Computed values

initially bare TiN(100) surface with N replaced by 2 O (2.8 per nm²), recoil ejection of O from the surface, outermost O atom with 1 O-Ti bond to the surface, recoil along the outward surface normal, 0.71 nm² cell, 0 K by r²SCAN molecular dynamics (remark: not checked against measurements) → threshold recoil energy 8.33 eV, ratio of the threshold recoil energy to the frozen-atom removal energy 1.12
initially bare Mo(100), then modified (added F: 2.5 per nm²), recoil ejection of MoF from the surface, kick along the outward normal to the group MoF as a whole with ligands that it shared with its neighbours, which has 9 Mo-Mo and 1 F-Mo bonds to the surface and whose Mo lies 1.67 Å below the highest atom, 0.79 nm² cell at 0 K by r²SCAN molecular dynamics (remark: this method missed its lab check on differences between elements' cohesive energies; the threshold for a recoil of one of its atoms alone could be quite different) → threshold recoil energy 7.70 eV, ratio of the threshold recoil energy to the frozen-atom removal energy 1.04
hydroxylated monoclinic HfO2(001), with 7.6 bridging OH per nm², then modified (OH replaced by Cl: 0.9 per nm²), recoil ejection of Cl from the surface, kick along the outward normal to the Cl atom, which has 2 Cl-Hf bonds to the surface and is outermost, 1.06 nm² cell at 0 K by r²SCAN molecular dynamics (remark: not checked against measurements; it probably comes clear as an ion, and the cost of making it neutral is counted) → threshold recoil energy 6.46 eV, ratio of the threshold recoil energy to the frozen-atom removal energy 1.21
surface obtained by adding 10.6 O atoms per nm² to bare W(110), recoil ejection of O from the surface, outermost O atom with 3 O-W bonds to the surface, recoil along the outward surface normal, 0.85 nm² cell, 0 K by r²SCAN molecular dynamics (remark: this method missed its lab check on differences between elements' cohesive energies) → threshold recoil energy 7.29 eV, ratio of the threshold recoil energy to the frozen-atom removal energy 1.03
H-capped Si(111) (one H per top Si) after extra H uptake of 5.2 per nm², recoil ejection of H from the surface, outermost H atom with 1 H-Si bond to the surface, recoil along the outward surface normal, 1.15 nm² cell, 0 K by r²SCAN molecular dynamics (remark: this method missed its lab check on differences between elements' cohesive energies) → threshold recoil energy 4.18 eV, ratio of the threshold recoil energy to the frozen-atom removal energy 1.09